[harmonic transition-state theory on r2SCAN+rVV10//rev-vdW-DF2] SiCl3F* dissociation to SiCl2F* and Cl* on NiSi(010) with mixed Ni/Si termination (indexed with b < a < c) (remark: the same calculation in rev-vdW-DF2 missed its lab check on barriers): base-10 logarithm of the forward reaction rate constant in s⁻¹ at 200 °C = 5.6, base-10 logarithm of the forward reaction rate constant in s⁻¹ at 300 °C = 6.8, base-10 logarithm of the forward reaction rate constant in s⁻¹ at 400 °C = 7.5, log10(k_rev/s⁻¹) at 300 °C, per site at unit coverages = -4.9, log10 of the reaction probability per incident gas molecule at 300 °C = -5.9
[HSE06 on r2SCAN geometries] amorphous In-Ga oxide (In:Ga = 1:2), Ga atom (bonded to 5 O; 2.59 Å from the defect) at an O vacancy holding one H (charge -1; as H on metal; the missing O was bonded to 2 Ga; nearest metals Ga at 1.4 Å, Ga at 1.7 Å, Ga at 2.6 Å, In at 2.9 Å and In at 3.5 Å) (remark: such values missed their lab check; a learned potential made the glass; metals trap two of the electrons, and in HSE06 such forms are almost never as stable as charge +1): C_Q(⁷¹Ga) = 19.6 MHz
[r2SCAN] amorphous Ga-Zn-O with Ga:Zn = 2:1, Ga atom (with a share of the trapped electrons; neighbours O at 1.89, 1.91 and 1.92 Å; nearest metal Ga at 2.55 Å; 1.58 Å from the defect) at an O vacancy holding one H (charge -1; as H on metal; the missing O was bonded to 3 Ga; nearest metals Ga at 1.6 Å, Ga at 1.7 Å, Ga at 2.2 Å, Zn at 3.3 Å and Ga at 3.5 Å) (remark: such values missed their lab check; a learned potential made the glass; metals trap two of the electrons): C_Q(⁷¹Ga) = -20.7 MHz, electric-field-gradient (EFG) asymmetry η = 0.41
[RPBE on r2SCAN geometries] tetragonal N2TaTi in I41/amd, no. 141, vacancy-mediated indium diffusion, ordered alloy, substitutional on the N site, paired with a N vacancy (remark: the same calculation in r2SCAN missed its lab check; diffusion in real samples may be far faster): activation energy of diffusion with equilibrium vacancies, referenced to N2 = 2.86 eV
[HSE06] orthorhombic CN4Si2 in Aea2, no. 41, phosphorus interstitial, chemical potentials referenced to the elemental phases (remark: a lower state may be missing; not checked against measurements): defect formation energy at the valence band maximum (q = -2) = 10.88 eV, defect formation energy at the valence band maximum (q = -3) = 15.81 eV
[r2SCAN on HSE06 geometries] baddeleyite-type HfO2, magnesium–carbon defect pair (Mg_Hf–C_O), charge +1, spin 1/2, on the O site with 3 Hf at a mean 2.08 Å, about C1 symmetry, nucleus: C with 2 O at 1.41 to 1.43 Å, 1 Mg at 2.16 Å and 2 Hf at 2.40 to 2.66 Å, part of the defect and with the most spin (remark: in a test radical the isotropic part was over 25% off the all-electron value): A_iso(¹³C) = 137 MHz, b(¹³C) (where A∥ = a + 2b) = 70.7 MHz
[CCSD(T)//ωB97X-D3(BJ)] the gas-phase protolysis WO(NH2)3Cl + NH3 → WO(NH2)4 + HCl (remark: the same calculation in ωB97M-V missed its lab check on transition metals' reaction enthalpies): heat of reaction ΔH at 298 K = 99.3 kJ mol⁻¹
[HSE06 on r2SCAN geometries] amorphous Ga-Zn oxide (Ga:Zn = 5:1), 102 O atoms, defect-free, quenched sample 6 (remark: such values missed their lab check; a learned potential made the glass): site-averaged absolute value of C_Q for ¹⁷O (all O sites) = 5.30 MHz, mean absolute ¹⁷O C_Q of the 93 OM3 sites (M = metal) = 5.44 MHz, mean absolute ¹⁷O C_Q of the 8 OM4 sites (M = metal) = 3.42 MHz